First-principles data

When a neutral In vacancy in orthorhombic InGa₃AlN₅ (space group Imm2) (50-atom cell, from the pure elements) is calculated with r²SCAN+rVV10, the defect formation energy is 5.72 eV.
We ran SevenNet-l3i5 (machine-learned potential) on tetragonal Fe₂Co (space group I4/mmm) and found that its average volume per atom is 11.7 Å³/atom.